DFT results

At the DFT (PBEsol) level, rhombohedral Ba3SnS4O (R3m) shows a frequency of the lowest Γ-point optical mode (negative values denote imaginary frequencies) of 43.20 cm-1, an orientationally averaged electronic relative permittivity ε_r,∞ of 5.137, a long-wavelength refractive index n_∞ averaged over polarisation directions of 2.266 and a birefringence Δn (n_e − n_o) of -0.229.